{"formula": "Cs2 Mg1 O4 Si1", "sg": "#36", "xc": "DFT-PBE", "ρ_calc [g cm⁻³]": 4.02, "energy above the convex hull of competing phases [meV atom⁻¹]": -13, "cohesion energy [eV per atom]": 4.88}
{"formula": "Ba2 Ga3 Si1", "sg": "#191", "xc": "DFT-r2SCAN", "ρ_calc [g cm⁻³]": 5.10, "cohesion energy [eV per atom]": 3.46, "N(EF) [per eV per atom]": 0.46}
{"formula": "Cl3 Cs1 Cu1", "sg": "#148", "xc": "r2SCAN+rVV10", "ρ_calc [g cm⁻³]": 2.20, "energy above the convex hull of competing phases [meV atom⁻¹]": 124, "cohesion energy [eV per atom]": 3.12}
{"formula": "Fe2 Ni3 O6", "sg": "#12", "xc": "DFT-r2SCAN", "ρ_calc [g cm⁻³]": 5.93, "energy above the convex hull of competing phases [meV atom⁻¹]": 83, "cohesion energy [eV per atom]": 5.01}
{"formula": "Fe7O8", "sg": "Immm", "xc": "r2SCAN+U", "ρ_calc [g cm⁻³]": 5.45, "energy above the convex hull of competing phases [meV atom⁻¹]": 77}
{"formula": "As2 Au3 Cs3", "sg": "#64", "xc": "r2SCAN+rVV10", "ρ_calc [g cm⁻³]": 6.95, "energy above the convex hull of competing phases [meV atom⁻¹]": 15, "cohesion energy [eV per atom]": 3.06}
{"formula": "Cu1 Pd2 Sn1", "sg": "#225", "xc": "DFT-r2SCAN", "ρ_calc [g cm⁻³]": 10.67, "energy above the convex hull of competing phases [meV atom⁻¹]": 11, "cohesion energy [eV per atom]": 4.22, "N(EF) [per eV per atom]": 0.36, "experimental value": "Cu1 Pd2 Sn1 (cabriite, Pmmm): density = 11.1 g/cm³ (directly measured, natural mineral)"}
{"formula": "ThFeNi4", "sg": "F-43m", "xc": "DFT-r2SCAN", "ρ_calc [g cm⁻³]": 10.31, "energy above the convex hull of competing phases [meV atom⁻¹]": 146, "cohesion energy [eV per atom]": 5.04, "N(EF) [per eV per atom]": 0.45}
{"formula": "Cl2 F6 Fe1 Ta1", "sg": "#83", "xc": "r2SCAN+U", "ρ_calc [g cm⁻³]": 2.65}
{"formula": "Ba1 Ge4 Ru1", "sg": "#140", "xc": "DFT-r2SCAN", "ρ_calc [g cm⁻³]": 6.34, "energy above the convex hull of competing phases [meV atom⁻¹]": 133, "cohesion energy [eV per atom]": 4.29, "N(EF) [per eV per atom]": 0.18}
{"formula": "Cu2 Mn1 Zn1", "sg": "#225", "xc": "DFT-r2SCAN", "ρ_calc [g cm⁻³]": 8.05, "cohesion energy [eV per atom]": 3.20, "N(EF) [per eV per atom]": 0.401}
{"formula": "Al1 H1 La1 Si1", "sg": "#109", "xc": "DFT-r2SCAN", "ρ_calc [g cm⁻³]": 4.65, "energy above the convex hull of competing phases [meV atom⁻¹]": 37, "cohesion energy [eV per atom]": 4.21, "N(EF) [per eV per atom]": 0.45}
{"formula": "Lu1 Pd1 Sn1", "sg": "#62", "xc": "DFT-r2SCAN", "ρ_calc [g cm⁻³]": 10.50, "energy above the convex hull of competing phases [meV atom⁻¹]": 18, "cohesion energy [eV per atom]": 4.80, "N(EF) [per eV per atom]": 0.37}
{"formula": "F4 Mn1 Pb1", "sg": "#43", "xc": "PBE+U", "ρ_calc [g cm⁻³]": 5.91}
{"formula": "Cd1 Cs1 Sb1", "sg": "#63", "xc": "HSEsol", "ρ_calc [g cm⁻³]": 5.45, "energy above the convex hull of competing phases [meV atom⁻¹]": 30}
{"formula": "Cu1 F6 Pd1", "sg": "#2", "xc": "DFT-r2SCAN", "ρ_calc [g cm⁻³]": 4.96, "energy above the convex hull of competing phases [meV atom⁻¹]": -51, "cohesion energy [eV per atom]": 3.27}
{"formula": "Nb3 O6 Sr1", "sg": "#182", "case": "ISPIN = 1", "xc": "DFT-r2SCAN", "ρ_calc [g cm⁻³]": 5.44, "cohesion energy [eV per atom]": 6.68, "N(EF) [per eV per atom]": 0.212}
{"formula": "Li2 Pb1 Pd1", "sg": "#225", "xc": "DFT-r2SCAN", "ρ_calc [g cm⁻³]": 8.43, "cohesion energy [eV per atom]": 2.90, "N(EF) [per eV per atom]": 0.305}
{"formula": "Ca3 La2 N6 Ta2", "sg": "#139", "xc": "DFT-r2SCAN", "ρ_calc [g cm⁻³]": 5.63, "energy above the convex hull of competing phases [meV atom⁻¹]": 112, "cohesion energy [eV per atom]": 5.80, "N(EF) [per eV per atom]": 0.28}
{"formula": "Ba2 Gd1 O6 U1", "sg": "#225", "xc": "DFT-r2SCAN", "ρ_calc [g cm⁻³]": 7.45, "energy above the convex hull of competing phases [meV atom⁻¹]": 34, "cohesion energy [eV per atom]": 6.56}
{"formula": "Cr1 H7 Sc1 V1", "sg": "#63", "xc": "DFT-r2SCAN", "ρ_calc [g cm⁻³]": 3.84, "cohesion energy [eV per atom]": 3.12, "N(EF) [per eV per atom]": 0.208}
{"formula": "I2 K1 Tl1", "sg": "#141", "xc": "DFT-r2SCAN", "ρ_calc [g cm⁻³]": 4.67, "energy above the convex hull of competing phases [meV atom⁻¹]": 1, "cohesion energy [eV per atom]": 2.59}
{"formula": "EuMg(CO3)2", "sg": "Pmc21", "xc": "DFT-r2SCAN", "ρ_calc [g cm⁻³]": 4.43, "energy above the convex hull of competing phases [meV atom⁻¹]": 86, "cohesion energy [eV per atom]": 5.83}
{"formula": "Bi2 Ir3 Pb1", "sg": "#191", "xc": "DFT-r2SCAN", "ρ_calc [g cm⁻³]": 15.03, "energy above the convex hull of competing phases [meV atom⁻¹]": 402, "cohesion energy [eV per atom]": 4.42, "N(EF) [per eV per atom]": 0.64}